First-principles data

r2SCAN+rVV10 on rescaled r2SCAN geometries gives boron trapped by the ruthenium vacancy in tetragonal Ru2Al3 (space group I4/mmm, #139) (remark: not checked against measurements) a log10 of the vacancy concentration per host atom required to trap 50% of the B at 100 °C of -19.5, a log10 of the vacancy concentration per host atom required to trap 50% of the B at 400 °C of -11.1 and a log10 of the vacancy concentration per host atom required to trap 50% of the B at 800 °C of -7.2.
r2SCAN+rVV10 on rescaled r2SCAN geometries predicts that boron trapped by the niobium vacancy in tetragonal Nb4N3 (space group I4/mmm, #139) (lowest-energy Nb site) (remark: not checked against measurements; a site further from the vacancy may bind it more) has a log10 of the vacancy concentration per host atom required to trap 50% of the B at 100 °C of -2.8, a log10 of the vacancy concentration per host atom required to trap 50% of the B at 400 °C of -2.0 and a log10 of the vacancy concentration per host atom required to trap 50% of the B at 800 °C of -1.6.